Computed values

## Cl-covered m-HfO2(-111) (terminal: 2.3 nm⁻², bridging: 6.9 nm⁻²), reaction Cl* + Hf(NEtMe)4 → NEtMe* + HfCl(NEtMe)3 (Hf(NEtMe)4 = tetrakis(ethylmethylamido)hafnium), 1.31 nm² supercell
optB88-vdW//r2SCAN+rVV10 results
remark: not checked against measurements; includes the strain of a crowded layer
reaction energy (from the separated reactants to the adsorbed products): -1.04 eV
reaction energy (from the separated reactants to the separated products): -0.01 eV
desorption energy of the gaseous product: 1.03 eV

## Ru (0001), bare, reaction SiC2H5Cl2* → SiCH3Cl* + CH2* + Cl* at a full inhibitor layer of dichlorodimethylsilane (bound by SiMe2Cl2 → SiC2H5Cl2* + ½ H2; 2.5 per nm²), 1.57 nm² supercell
optB88-vdW//r2SCAN+rVV10 results
remark: r2SCAN+rVV10 missed its lab check on layers' densities and losses; other bonds change too; some of the layer's molecules broke further as it was packed; the products may lie far above their lowest places
reaction energy (to the adsorbed products): -1.09 eV

## pristine amorphous Al2O3, reaction Ru(tmm)(CO)3 → Ru(tmm)(CO)2* + CO (Ru(tmm)(CO)3 = tricarbonyl(trimethylenemethane)ruthenium) at a full inhibitor layer of aniline (bound by aniline → C6H6N* + H*; 2.7 per nm²), less one molecule per cell,, 1.11 nm² supercell
rev-vdW-DF2//r2SCAN+rVV10 results
remark: not checked against measurements; one patch of a glass that a learned potential made
reaction energy (from the separated reactants to the adsorbed products): 1.17 eV
reaction energy (from the separated reactants to the separated products): 0.88 eV

## (2×1)-O/Mo(110) with 1/2 ML of O at 3-fold sites, reaction [C4H9S]* + MoO2Cl2 → Cl* + [C4H9S]MoO2Cl at a full inhibitor layer of butanethiol (bound by BuSH → C4H9S* + ½ H2; 5.0 per nm²), 1.82 nm² supercell
r2SCAN+rVV10 results
remark: not checked against measurements
reaction energy (from the separated reactants to the adsorbed products): 0.49 eV

## amorphous MoO3 with 4.1 OH per nm² (a model of molybdenum's native oxide), carrying the product of Ru(chd)(CO)3 → Ru(chd)(CO)2* + CO, reaction Ru(chd)(CO)2* + H2 → Ru(chd)(CO)(H2)* + CO, 1.46 nm² supercell
HSE06-D3(BJ)//r2SCAN+rVV10 results
remark: not checked against measurements; its electronic state is in doubt; one patch of a glass that a learned potential made; the precursor's own reaction is doubtful
reaction energy (from the separated reactants to the separated products): 1.17 eV

## β-Si3N4(0001) with 6.0 OH and 6.0 NH per nm², carrying the product of O-H* + Mo(NtBu)2(NMe2)2 → O-Mo(NtBu)2(NMe2)* + HNMe2, reaction Mo(NtBu)2(NMe2)* + H2 → MoH(NtBu)(NHtBu)(NMe2)*, 1.50 nm² cell
r2SCAN+rVV10 results
remark: not checked against measurements; the precursor's own reaction is doubtful; the slab has a lower form
reaction energy (from the separated reactants to the adsorbed products): 0.02 eV

## amorphous SiO2 with 4.1×10¹⁴ OH/cm², reaction [C7H5O2]* + HfCl4 → Cl* + [C7H5O2]HfCl3 at a full inhibitor layer of benzoic acid (bound by PhCOOH + OH* → C7H5O2* + H2O; 3.4 per nm²), 1.45 nm² supercell
optB88-vdW//r2SCAN+rVV10 results
remark: not checked against measurements; one patch of a glass that a learned potential made; the slab has a lower form
reaction energy (from the separated reactants to the adsorbed products): -0.55 eV
reaction energy (from the separated reactants to the separated products): 0.56 eV

## Cu (111), bare, reaction [C3H7O]* + Ru(EtCp)2 → EtCp* + [C3H7O]Ru(EtCp) (Ru(EtCp)2 = bis(ethylcyclopentadienyl)ruthenium) at a full inhibitor layer of isopropanol (bound by iPrOH → C3H7O* + ½ H2; 3.4 per nm²), less one molecule per cell,, 1.48 nm² supercell
optB88-vdW//r2SCAN+rVV10 results
remark: not checked against measurements
reaction energy (from the separated reactants to the separated products): 2.02 eV